[PBEsol+DMFT] ordered Ge0.5Sn0.5VC (#156), on the lattice of GeSi2C2Sn: largest lasting moment of a d shell in the paramagnet = 0.548 μB, largest instantaneous moment of a d shell = 1.935 μB, mass enhancement of the quasiparticles = 1.471